Computed values

## BaZn (Pm-3m)
PBEsol results
formation energy: -0.13 eV/atom

## WCo<sub>3</sub>Si<sub>4</sub> (R3, no. 146)
HSE06 results
average volume per atom: 11.8 Å3/atom